transition-state theory on r2SCAN+rVV10 gives the reaction O-SiMe2(NMe2)* + N2O → O-SiMe(NMe2)(OMe)* + N2 (oxidant's insertion; following O-H* + SiMe2(NMe2)2 → O-SiMe2(NMe2)* + HNMe2; the grafted Si is bonded to one O of the surface) on α-cristobalite SiO2(101) with 4.9 single silanols per nm² (1.63 nm² cell) (remark: not checked against measurements) a log k (base 10, s⁻¹) referenced to the adsorbed state, T = 300 °C of -10.7 and a log k (base 10, s⁻¹) referenced to the adsorbed state, T = 400 °C of -7.3.
ωB97M-V//ωB97X-D3(BJ) predicts that gaseous Ni(NH2)2 (name: diamidonickel) (remark: not checked against measurements) has a vertical EA of 1.11 eV.
optB88-vdW//rev-vdW-DF2 predicts that the reaction AlH2(iPr-amd)* → AlH2* + iPr-amd* on Cu(111) (iPr-amd: N,N'-diisopropylacetamidinate) (remark: this method puts whole depositions too far uphill) has a ΔE_rxn (species adsorbed separately) of 1.31 eV.
optB88-vdW//rev-vdW-DF2 predicts that the reaction MoO2Cl2* + H* → MoO2Cl* + HCl* on Mo(110) precovered with 10.7 H per nm² (1.12 nm² cell) (remark: the same calculation in rev-vdW-DF2 missed its lab check on clean surfaces' barriers; only an estimate, as no saddle converged; the clean surface's value is doubtful) has a TS energy shift, covered minus clean surface, gas-referenced of 0.78 eV.